First-principles data

DFT-LDA run on Hg4Zn4SeSTe6 [P1, no. 1] (remark: doubtful: it includes the strain energy of another functional's geometry) finished: ΔEf = -0.18 eV/atom
vdW-DF-C09 run on Li2SiWO6 [R-3, no. 148], R-3 ordering, 100% unlike pairs (remark: doubtful: it includes the strain energy of another functional's geometry) finished: ΔEf = -2.51 eV/atom
r2SCAN+rVV10 run on La5SeP4 [R-3m, no. 166] finished: ΔEf = -1.96 eV/atom
r2SCAN+D3(BJ) run on Sn2CdO3 [Pmn2_1, no. 31] finished: ΔEf = -1.19 eV/atom
MS2 run on Ti2PBi [P6_3/mmc, no. 194] finished: ΔEf = -0.78 eV/atom
optB88-vdW run on Zr5IrGa2 [I4/mmm, no. 139] (remark: doubtful: it includes the strain energy of another functional's geometry) finished: ΔEf = -0.46 eV/atom
r2SCAN meta-GGA run on RbBrF2 [R-3m, no. 166] finished: ΔEf = -1.93 eV/atom
LAK run on TlPbBr3 [Pnma, no. 62] (remark: doubtful: it includes the strain energy of another functional's geometry) finished: ΔEf = -1.29 eV/atom